Computed values

Calculations on ordered Ga0.6Al0.4As0.8Sb0.2 (R3m) with DFT-r2SCAN yield a formation energy per atom of -0.5 eV atom⁻¹.
Calculations on GeZr3O8 (I-42m) with DFT-r2SCAN yield a calculated smallest valence-to-conduction band gap at the same k-point of 4.774 eV.